Simulation summary

Q: What does r2SCAN give for the AgCu<sub>2</sub>PSe<sub>4</sub>(110) surface (space group I-42m) (outermost layer Se, subsurface 2 Cu)?
A: The work function φ is 5.59 eV.

Task: estimate the r²SCAN with HSE06 band edges result for a native O interstitial in Ba<sub>2</sub>Mg(BO<sub>3</sub>)<sub>2</sub> (space group R-3m) (remark: further charges may be stable).
Answer: zero-phonon line (ZPL) for electron capture at q = -1 4.32 eV, reorganization energy for electron capture by the q = -1 defect 1.34 eV, mean phonon energy E<sub>ph</sub> for capture of an electron by the -1 charge state 91 meV, lower bound on the Huang–Rhys factor S for electron capture in charge state -1 14.7, configuration-coordinate crossing-point barrier for electron capture by the -1 charge state 1.66 eV and E<sub>em</sub> (radiative e⁻ capture, initial charge -1) 2.98 eV

Q: What does r2SCAN give for the Ca<sub>2</sub>Sn<sub>3</sub>O<sub>8</sub>(100) surface (space group C2/m) (outermost layer Ca, subsurface 4 O, from the bulk band edges)?
A: The ionization energy is 4.53 eV.

Task: estimate the HSE06 result for a vacancy of Cu next to a vacancy of O in Cu2O (space group Pn-3m) (remark: the host may rearrange around v_Cu(0)).
Answer: pair binding energy (positive = bound) for V<sub>Cu</sub>[0] + V<sub>O</sub>[0] → (V<sub>Cu</sub>-V<sub>O</sub>)[0] -0.08 eV

Q: What does r2SCAN give for a single indium impurity atom in WC-type niobium(III) nitride (remark: it replaces Nb; with a chemical potential of -1.63 eV for the replaced atom)?
A: The solution energy E<sub>sol</sub> (elemental solute reference) is 3.56 eV.

Q: What does r²SCAN+rVV10 with HSE06 band edges give for Tm on Cs's site in CsTmZnSe3 (space group Cmcm) (remark: further charges may be stable)?
A: The number of unpaired non-4f electrons (q = +2) is 0.00, the number of unpaired non-4f electrons (q = -1) is 1 and the number of unpaired non-4f electrons (q = -2) is 0.00.

Q: What does r²SCAN+U give for the Sr<sub>2</sub>CrNbO<sub>6</sub>(110) surface (space group Fm-3m) (outermost layer half a layer of O, subsurface Sr<sub>2</sub>CrNbO<sub>2</sub>, from the bulk band edges)?
A: The ionization energy is 5.70 eV.

Q: What does r2SCAN give for the (110) surface of Cs (space group Fm-3m) (ending in Cs over Cs)?
A: The azimuthally averaged tensile surface stress is 0.0 N/m.

Q: What does r2SCAN give for a (001)-oriented surface of zavaritskite (bismuthyl fluoride) (space group P4/nmm) (outermost layer F, subsurface Bi)?
A: The surface formation energy is 0.22 J/m².

Task: estimate the r2SCAN result for the (111) surface of TaMnRuRh (space group F-43m) (ending in half a plane of Rh over Mn).
Answer: work function φ 4.19 eV

Task: estimate the r²SCAN with HSE06 band edges result for Cr on Mg's site in MgGe2O5 (space group P-1) (remark: further charges may be stable).
Answer: unpaired electron number in the q = +3 state 1, unpaired electron number in the q = +2 state 2, unpaired electron number in the q = +1 state 3 and unpaired electron number in the q = 0 state 4

Q: What does r²SCAN with HSE06 band edges give for O replacing N in indium mononitride (space group F-43m) (chemical potential limit: equilibrium with host decomposition phases) (remark: further charges may be stable; Its formation energy is below zero at every Fermi level, so either the crystal takes up this defect in bulk, or a competing phase that would limit it isn't listed)?
A: The defect formation energy at the valence band maximum (q = +1) is -1.28 eV and the defect formation energy at the valence band maximum (q = 0) is -0.82 eV.

Task: estimate the r²SCAN with HSE06 band edges result for As vacancy in IrSbAs (space group P21/c) (in the growth that favours it most) (remark: further charges may be stable).
Answer: formation energy (E<sub>F</sub> = E<sub>g</sub>/2) 2.30 eV

Q: What does r2SCAN give for the LaMnIrGe<sub>2</sub>(103) surface (space group I-4m2) (outermost layer half a layer of Mn, subsurface Ge)?
A: The work function φ is 3.56 eV.

Q: What does r2SCAN give for a single copper impurity atom in L12 scandium trialuminide (space group Pm-3m) (remark: it replaces Al)?
A: The dissolution enthalpy under solute-saturated conditions is 0.08 eV and the solute misfit volume is -3.7 Å³ per solute atom.

Task: estimate the r²SCAN with HSE06 band edges result for a missing O atom in rhombohedral BiAlO<sub>3</sub>.
Answer: ZPL energy for hole capture by the 0 charge state 2.83 eV, lattice reorganization energy λ (h⁺ capture, initial q = 0) 0.92 eV, average phonon energy ⟨ħω⟩ for hole trapping at a defect of charge 0 46 meV, HR factor S, lower limit (h⁺ capture, charge state 0) 19.7, ΔE<sub>b</sub> (classical, nonradiative hole capture, q = 0) 0.99 eV and E<sub>em</sub> (radiative h⁺ capture, initial charge 0) 1.91 eV

Q: What does r2SCAN give for the B33 ZrPd(021) surface (outermost layer Pd, subsurface Zr)?
A: The work function φ is 4.31 eV.

Q: What does r2SCAN give for the skutterudite iridium triphosphide(110) surface (outermost layer 2 P, subsurface Ir<sub>2</sub>P<sub>2</sub>, from the bulk band edges)?
A: The electron affinity χ is 4.29 eV.

Q: What does r²SCAN with HSE06 band edges give for S vacancy in BaAgScS3 (space group Pnma) (site 4c at 0.11 0.25 0.86, in the growth that favours it most) (remark: further charges may be stable)?
A: The defect formation energy at the valence band maximum (q = +2) is 0.75 eV, the defect formation energy at the valence band maximum (q = +1) is 1.30 eV and the defect formation energy at the valence band maximum (q = 0) is 1.66 eV.

Task: estimate the r2SCAN result for a neutral missing N atom in zinc carbodiimide (space group I-42d) (in the nitrogen-rich limit).
Answer: ΔE<sub>f</sub> 3.17 eV

Task: estimate the r2SCAN result for the high-pressure δ-divanadium pentoxide(001) surface (outermost layer O, subsurface O).
Answer: surface formation energy 0.39 J/m²

Task: estimate the r2SCAN result for the Sc<sub>4</sub>GeS<sub>3</sub>(100) surface (space group I4/mmm) (outermost layer Sc<sub>4</sub>GeS<sub>3</sub>, subsurface Sc<sub>4</sub>GeS<sub>3</sub>).
Answer: azimuthally averaged tensile surface stress 1.7 N/m

Q: What does r²SCAN+rVV10 with HSE06 band edges give for Rb vacancy in Rb3Ac2BiS6 (space group C2/m) (site 2a at 0 0 0, in the growth that favours it most)?
A: The defect formation energy at the valence band maximum (q = +3) is -0.07 eV and the defect formation energy at the valence band maximum (q = -1) is 2.25 eV.

Q: What does r²SCAN+U give for the Mn<sub>4</sub>B<sub>2</sub>S<sub>6</sub>O<sub>25</sub>(10-11) surface (space group P-3) (outermost layer O (out of MnO<sub>3</sub>), subsurface half a layer of O, S, MnO<sub>2</sub> (out of MnO<sub>3</sub>) and O)?
A: The height of occupied surface states above the valence-band maximum (VBM) is 0.78 eV and the azimuthally averaged tensile surface stress is 0.4 N/m.

Q: What does HSE06 give for the triclinic ruthenium tetraphosphide(111) surface (outermost layer P, subsurface P and Ru, from the bulk band edges)?
A: The ionization energy is 5.65 eV.

Task: estimate the r2SCAN result for the (112) surface of TmNi2B2C (space group I4/mmm) (ending in B over TmNi2C).
Answer: surface relaxation Δz of the outer B atoms (relative to the slab center, outward positive) -0.18 angstrom

Task: estimate the r2SCAN result for the Ti<sub>4</sub>P<sub>3</sub>(100) surface (space group I-43d) (outermost layer half a layer of P, subsurface 2 Ti).
Answer: surface formation energy 1.57 J/m²

Task: estimate the r2SCAN result for the BaAlGeF(102) surface (space group P4/nmm) (outermost layer AlF, subsurface BaGe).
Answer: work function φ 3.02 eV

Q: What does HSE06 give for Mg replacing Si in 4H-carborundum (position 2a, x/a = 0, y/b = 0, z/c = 0)?
A: The zero-phonon line (ZPL) for electron capture at q = -1 is 1.95 eV, the reorganization energy for electron capture by the q = -1 defect is 0.30 eV, the mean phonon energy E<sub>ph</sub> for capture of an electron by the -1 charge state is 86 meV, the lower bound on the Huang–Rhys factor S for electron capture in charge state -1 is 3.4, the configuration-coordinate crossing-point barrier for electron capture by the -1 charge state is 2.31 eV and the E<sub>em</sub> (radiative e⁻ capture, initial charge -1) is 1.65 eV.

Q: What does r2SCAN give for a neutral missing As atom in TiRhAs (space group Pnma) (in the arsenic-rich limit)?
A: The ΔE<sub>f</sub> is 3.32 eV.

Q: What does r²SCAN+rVV10 give for a random alloy of MoSe0.222S1.778 (space group P63/mmc)?
A: The E<sub>f</sub> is -0.96 eV atom⁻¹.

Task: estimate the r2SCAN result for the Bi<sub>6</sub>MgNb<sub>3</sub>O<sub>18</sub>(100) surface (space group P1) (outermost layer O, subsurface O, Bi and MgO<sub>2</sub>, from the bulk band edges).
Answer: ionization energy 6.41 eV